Simulation summary

formula	symmetry	theory	result
cadmium cyanamide	R-3m	r2SCAN	mass per unit volume 4.79 g/cm3; energy relative to competing phases -13 meV atom⁻¹; cohesive energy (E_coh) 4.59 eV per atom
Y4HgTe3	R-3m	r2SCAN+rVV10	mass per unit volume 6.79 g/cm3; energy relative to competing phases 41 meV atom⁻¹; cohesive energy (E_coh) 4.51 eV per atom; DOS at the Fermi level 0.52 per eV per atom